BaPbTe2 (R3m) was studied in DFT-HSE06, where its computed VBM–CBM gap equals 1.94 eV.

Fe3Si2W (P4/mmm, no. 123) (-0.75% uniaxial strain along [100]) was studied in DFT-HSE06 (remark: without LO-TO splitting), where its highest optical phonon frequency at Γ equals 482 cm^-1.

Within LAK, CaCoGe2Mn (I-4m2, no. 119) is found to have a near-Fermi-level density of states (DOS, window half-width ≈ 0.2 eV) of 0.546 states/eV per atom and a spin polarisation in the vicinity of the Fermi level of -18.06 %.

Within vdW-DF-C09, Hf3Se6Te2Zr (P2/m, no. 10) is found to have an average volume per atom of 25.8 Å3/atom.

Within DFT-PBEsol, CdNa2SSnTe3 (Cm, no. 8) is found to have a polycrystalline shear modulus in the Voigt-Reuss-Hill approximation of 4.97 GPa, a VRH Young's modulus of 13.80 GPa, a ν_VRH of 0.389, a polycrystalline P-wave velocity of 2.466 km s⁻¹, a polycrystalline shear wave velocity of 1.051 km s⁻¹ and a Debye characteristic temperature from elastic data of 111.5 K.

Within MACE-MPA-0 (machine-learned potential), Ti7TaC4 (R3m) is found to have an E_f of -0.67 eV per atom.

Within optB88-vdW, Ge3Pb3S2Se2Te2 (Cm, no. 8) is found to have an E_f of -0.46 eV per atom.

Cd3Mg2Se5 (I-4m2, no. 119) (+1% biaxial strain in the (001) plane) was studied in PET-OMat-S+D3(BJ) (machine-learned potential), where its average volume per atom equals 27.6 Å3/atom.

AgGaO2 (I-42d, no. 122) (+2.4% uniaxial strain along [110], other dimensions held) was studied in vdW-DF-cx (remark: doubtful: the gap is so narrow that the bands may be crossed or inverted), where its computed VBM–CBM gap equals 0.06 eV. As measured, unstrained AgGaO2 (β, cristobalite type) has a band gap of 2.18 eV.

Ga3AlP2Bi2 (Amm2) was studied in DFT-PBEsol, where its average volume per atom equals 25.4 Å3/atom.

Ca2GeSe4Sn (P2/m, no. 10) (-2.25% biaxial strain in the (001) plane, other dimensions held) was studied in DFT-HSE06 (remark: without LO-TO splitting), where its highest optical phonon frequency at Γ equals 234 cm^-1.

Within DFT-r2SCAN, PbSTe3Zn3 (R3m, no. 160) is found to have an orientationally averaged effective hole mass (harmonic average) of 0.339 m_0.